{"formula": "AlAg2Pd2", "sg": "I4/mmm", "case": "(105) face", "xc": "DFT-PBEsol", "surface formation energy [J/m2]": 1.40}